Calculated properties

| formula | space group | system | method | remark | result |
|---|---|---|---|---|---|
| monoclinic Sn4PbGeS2Te4 | No. 8 | - | r²SCAN | - | electron effective mass 0.21 electron masses |
| tetragonal CuBS2 | No. 122 | +1.5% [001] uniaxial strain | PBEsol+D3 | - | energy relative to the unstrained cell 1.107 meV/atom; uniaxial stress, positive in tension 1.744 GPa |
| orthorhombic ordered ZnS0.25Te0.75 | No. 25 | - | DD-RSH-CAM | - | calculated band gap 2.20 eV |
| monoclinic Ba2Ga4SeS3Te4 | No. 6 | - | r²SCAN | - | highest zone-centre vibration of the computed cell 352.6 cm⁻¹; energy of mixing from BaGa2Se2Te2 and BaGa2S2Te2 in the Cccm structure -0.072 meV/atom |
| tetragonal CsLiCdTe2 | No. 119 | - | HSE | - | calculated band gap 2.38 eV |
| tetragonal BaVNiAs2 | No. 119 | - | DFT-LDA | doubtful: it includes the strain energy of another functional's geometry | formation energy -0.74 eV per atom |
| TiVGe | I4/mmm | - | r²SCAN | without LO-TO splitting | highest zone-center phonon 322 cm⁻¹ |
| tetragonal Ir2InPb | No. 123 | with the lattice vectors of Ir2InGa | r²SCAN | - | mean distance to the nearest neighbour 2.702 Å; mean distance from the Pb site to its 8 nearest neighbours 2.760 Å |